Calculated properties

Formula & Symmetry & Method & Remark & Result \\
\hline
SrAgCu2 & R3m & PET-MAD-S 1.6 (machine-learned potential) & - & c44 16.16 GPa; Voigt-Reuss-Hill Poisson ratio ν_VRH 0.300; longitudinal sound velocity vl (polycrystalline) 3.680 km/s; S-wave velocity of the polycrystalline material 1.966 km/s; θD from elastic constants 235.4 K \\
Ga5PAs3Sb & R3m & PET-OMat-S (machine-learned potential) & - & c44 32.94 GPa; Voigt-Reuss-Hill Poisson ratio ν_VRH 0.241; Vickers hardness HV from an empirical formula 5.444 GPa; longitudinal sound velocity vl (polycrystalline) 4.623 km/s; S-wave velocity of the polycrystalline material 2.702 km/s; θD from elastic constants 307.5 K \\
SrIr2Si2 & P4/nmm & MACE-MPA-0 (machine-learned potential) & - & c44 55.06 GPa; Voigt-Reuss-Hill Poisson ratio ν_VRH 0.322; longitudinal sound velocity vl (polycrystalline) 4.201 km/s; S-wave velocity of the polycrystalline material 2.151 km/s; θD from elastic constants 273.4 K \\
NiAg2Cu4 & I4mm & MACE-MPA-0 (machine-learned potential) & - & c44 66.21 GPa; Voigt-Reuss-Hill Poisson ratio ν_VRH 0.385; longitudinal sound velocity vl (polycrystalline) 4.057 km/s; S-wave velocity of the polycrystalline material 1.752 km/s; θD from elastic constants 246.9 K \\
Ru2Co3Ni2 & R3m & PET-OMat-S (machine-learned potential) & - & c44 97.76 GPa; Voigt-Reuss-Hill Poisson ratio ν_VRH 0.265; longitudinal sound velocity vl (polycrystalline) 5.882 km/s; S-wave velocity of the polycrystalline material 3.326 km/s; θD from elastic constants 482.4 K \\
Ta2CoAl3 & P63/mmc & PET-OMat-S (machine-learned potential) & - & c44 119.8 GPa; Voigt-Reuss-Hill Poisson ratio ν_VRH 0.226; longitudinal sound velocity vl (polycrystalline) 5.733 km/s; S-wave velocity of the polycrystalline material 3.410 km/s; θD from elastic constants 458.5 K \\
Ni7Cu2 & P-31m & SevenNet-l3i5 (machine-learned potential) & - & c44 57.87 GPa; Voigt-Reuss-Hill Poisson ratio ν_VRH 0.338; longitudinal sound velocity vl (polycrystalline) 5.643 km/s; S-wave velocity of the polycrystalline material 2.793 km/s; θD from elastic constants 419.9 K \\
SiGe4C3 & I-42m & PET-OMAD-S+D3(BJ) (machine-learned potential) & - & c44 132.9 GPa; ΔH_mix relative to Si5C3 (I-42m) and Ge5C3 (I-42m) 71.75 meV per atom; Voigt-Reuss-Hill Poisson ratio ν_VRH 0.208; Vickers hardness HV from an empirical formula 15.91 GPa; longitudinal sound velocity vl (polycrystalline) 7.293 km/s; S-wave velocity of the polycrystalline material 4.430 km/s \\
Ga4BiSb3S8 & R-3m & PET-OMat-S (machine-learned potential) & - & c44 30.59 GPa; ω_max(Γ) of the simulation cell 233.9 1/cm; ΔH_mix relative to GaBiS2 (R-3m) and GaSbS2 (R-3m) 1.630 meV per atom; Voigt-Reuss-Hill Poisson ratio ν_VRH 0.326; longitudinal sound velocity vl (polycrystalline) 4.033 km/s; S-wave velocity of the polycrystalline material 2.051 km/s \\
Na3Sr3Sb2Bi & P-62m & PET-OMat-S (machine-learned potential) & - & c44 22.16 GPa; Voigt-Reuss-Hill Poisson ratio ν_VRH 0.243; longitudinal sound velocity vl (polycrystalline) 3.369 km/s; S-wave velocity of the polycrystalline material 1.962 km/s; θD from elastic constants 202.1 K \\
Sc5Ir4Ga & P4/mmm & PET-OMAD-S (machine-learned potential) & doubtful: the cell is unstable against strain in DFT & c44 85.75 GPa; Voigt-Reuss-Hill Poisson ratio ν_VRH 0.344 \\
Cu2PSe4 & I-42m & SevenNet-l3i5 (machine-learned potential) & - & c44 16.25 GPa; Voigt-Reuss-Hill Poisson ratio ν_VRH 0.351; longitudinal sound velocity vl (polycrystalline) 3.239 km/s; S-wave velocity of the polycrystalline material 1.553 km/s; θD from elastic constants 181.0 K \\
ScNi6Si6 & P6/mmm & SevenNet-0 (machine-learned potential) & - & c44 54.35 GPa; Voigt-Reuss-Hill Poisson ratio ν_VRH 0.339 \\
InGa4N2As3 & R3m & PBEsol & - & c44 33.74 GPa; Voigt-Reuss-Hill Poisson ratio ν_VRH 0.297; Vickers hardness HV from an empirical formula 5.740 GPa; longitudinal sound velocity vl (polycrystalline) 4.801 km/s; S-wave velocity of the polycrystalline material 2.579 km/s; θD from elastic constants 322.5 K \\
YPdBi2 & P4/nmm & PET-OMAD-S (machine-learned potential) & - & c44 27.39 GPa; Voigt-Reuss-Hill Poisson ratio ν_VRH 0.325; longitudinal sound velocity vl (polycrystalline) 3.189 km/s; S-wave velocity of the polycrystalline material 1.624 km/s; θD from elastic constants 187.2 K \\
TaFeRhZn & F-43m & PBEsol & - & c44 125.5 GPa; Voigt-Reuss-Hill Poisson ratio ν_VRH 0.312; longitudinal sound velocity vl (polycrystalline) 5.492 km/s; S-wave velocity of the polycrystalline material 2.871 km/s; θD from elastic constants 402.3 K \\
Ti4InGeC2 & P-6m2 & SevenNet-0 (machine-learned potential) & - & c44 59.38 GPa; Voigt-Reuss-Hill Poisson ratio ν_VRH 0.311; longitudinal sound velocity vl (polycrystalline) 6.053 km/s; S-wave velocity of the polycrystalline material 3.173 km/s; θD from elastic constants 435.0 K \\
V3W2Al & P4/mmm & PET-OMat-S (machine-learned potential) & - & c44 68.06 GPa; Voigt-Reuss-Hill Poisson ratio ν_VRH 0.324; longitudinal sound velocity vl (polycrystalline) 5.312 km/s; S-wave velocity of the polycrystalline material 2.708 km/s; θD from elastic constants 369.1 K \\
Ti2V2Mn & I4/mmm & MACE-MPA-0 (machine-learned potential) & - & c44 27.43 GPa; Voigt-Reuss-Hill Poisson ratio ν_VRH 0.359 \\
BaSr2Fe2SnO9 & P-3m1 & MACE-MPA-0 (machine-learned potential) & - & c44 64.41 GPa; ω_max(Γ) of the simulation cell 639.9 1/cm; Voigt-Reuss-Hill Poisson ratio ν_VRH 0.272; longitudinal sound velocity vl (polycrystalline) 6.123 km/s; S-wave velocity of the polycrystalline material 3.427 km/s; θD from elastic constants 482.8 K \\
IrRh2Co4Ni & I4/mmm & MACE-MPA-0 (machine-learned potential) & - & c44 156.4 GPa; ω_max(Γ) of the simulation cell 240.9 1/cm; ΔH_mix relative to IrRh2Ni5 (I4/mmm) and IrRh2Co5 (I4/mmm) -6.920 meV per atom; Voigt-Reuss-Hill Poisson ratio ν_VRH 0.270; longitudinal sound velocity vl (polycrystalline) 5.925 km/s; S-wave velocity of the polycrystalline material 3.328 km/s \\
Ti5Ru & P4/mmm & SevenNet-0 (machine-learned potential) & doubtful: it relaxed to a cell whose proportions differ from the given one's by over 8% & c44 26.59 GPa; Voigt-Reuss-Hill Poisson ratio ν_VRH 0.407; longitudinal sound velocity vl (polycrystalline) 4.886 km/s; S-wave velocity of the polycrystalline material 1.937 km/s; θD from elastic constants 257.3 K \\
CoPtNiSi3 & R3m & PET-OMat-S (machine-learned potential) & - & c44 47.04 GPa; Voigt-Reuss-Hill Poisson ratio ν_VRH 0.444; longitudinal sound velocity vl (polycrystalline) 4.651 km/s; S-wave velocity of the polycrystalline material 1.476 km/s; θD from elastic constants 208.1 K \\
Co5Sb4 & I4/m & SevenNet-l3i5 (machine-learned potential) & - & c44 36.85 GPa; ω_max(Γ) of the simulation cell 225.0 1/cm; Voigt-Reuss-Hill Poisson ratio ν_VRH 0.363; longitudinal sound velocity vl (polycrystalline) 3.792 km/s; S-wave velocity of the polycrystalline material 1.758 km/s; θD from elastic constants 229.6 K \\